DFT results

Hg3AsS4Cl (P63mc), Br substituting for Cl, 1 in 4 by HSE06 => lattice constant a 7.491 Å, cell parameter along the c axis 9.889 Å, average bond length at the dopant site (3 nearest neighbors) 2.999 Å, relative change in volume per atom 0.835 %
WMo7N4 (Pmm2) by r2SCAN => lattice constant a 4.210 Å, unit-cell edge length b 4.238 Å, cell parameter along the c axis 8.142 Å
LaBiAl$_2$O$_6$ (R32) by r2SCAN => lattice constant a 5.363 Å, cell parameter along the c axis 13.04 Å
CaMo6S8 (R-3), I substituting for S (next to 1 Ca and 3 Mo), 12.5% I by r2SCAN => lattice constant a 9.300 Å, cell parameter along the c axis 11.82 Å, average bond length at the dopant site (4 nearest neighbors) 2.788 Å, relative change in volume per atom 5.110 %
D022 VAl$_3$ by r2SCAN => lattice constant a 3.742 Å, cell parameter along the c axis 8.235 Å, theoretical density 3.798 g/cm³, ⟨d$_{NN}$⟩ 2.646 Å, mean bond length at the Al site for 12-fold coordination 2.737 Å [measured: a = 3.78, c = 8.322 Å (tetragonal)]
red lead (Pb$_3$O$_4$) by r2SCAN => lattice constant a 8.902 Å, cell parameter along the c axis 6.646 Å [measured: a = 8.815, c = 6.565 Å (minium)]
Hf$_2$TaMoSi$_2$ (Pmc2$_1$) by r2SCAN => lattice constant a 3.532 Å, unit-cell edge length b 8.302 Å, cell parameter along the c axis 6.935 Å
TiTcPtAl (F-43m), Ge at the Al position (GeAl), 25% Ge by r2SCAN => lattice constant a 6.138 Å, average bond length at the dopant site (8 nearest neighbors) 2.668 Å, relative change in volume per atom 0.459 %
PuSe (Fm-3m) by PBEsol => lattice constant a 5.769 Å [measured: a = 5.793 Å (NaCl type, 298 K)]
Fr$_3$Ag$_3$Sb$_2$ (R-3m), Hg at the Ag position (HgAg), 1 in 12 by r2SCAN => lattice constant a 6.836 Å, cell parameter along the c axis 23.48 Å, average bond length at the dopant site (2 nearest neighbors) 2.748 Å, relative change in volume per atom 0.311 %
Fr$_4$OCl$_2$ (I4/mmm) by HSE06 => lattice constant a 5.916 Å, cell parameter along the c axis 17.84 Å, theoretical density 5.209 g/cm³, ⟨d$_{NN}$⟩ 3.106 Å, minimum atomic pair distance r$_{min}$ 2.821 Å
In5NP2As2 (Cm) by r2SCAN => lattice constant a 13.58 Å, unit-cell edge length b 4.109 Å, cell parameter along the c axis 10.07 Å, theoretical density 5.463 g/cm³, ⟨d$_{NN}$⟩ 2.425 Å, conventional-cell β 120.1 °
V$_2$O$_5$ (P-1), Lu at the vanadium position (Lu$_\text{V}$) (5-fold site), 1 in 8 by rVV10 => lattice constant a 4.074 Å, unit-cell edge length b 6.863 Å, cell parameter along the c axis 6.831 Å, average bond length at the dopant site (5 nearest neighbors) 2.179 Å, relative change in volume per atom 0.473 %
TiS$_2$, Zr at the Ti position (ZrTi) in a sheet, 1 in 12 by PBEsol => lattice constant a 3.377 Å, geometric thickness (center to center of the outermost atoms) 2.904 Å, average bond length at the dopant site (6 nearest neighbors) 2.515 Å, relative variation of the area per atom 1.592 %
Pt2CuAl (Pmmm), Li substituting for Cu, 1 in 8 by r2SCAN => lattice constant a 2.840 Å, unit-cell edge length b 3.421 Å, cell parameter along the c axis 5.645 Å, average bond length at the dopant site (12 nearest neighbors) 2.698 Å, relative change in volume per atom -0.231 %
CaMgAgGa (F-43m), Cd at the Ag position (CdAg), 1 in 8 by r2SCAN => lattice constant a 6.986 Å, average bond length at the dopant site (8 nearest neighbors) 3.065 Å, relative change in volume per atom 0.645 %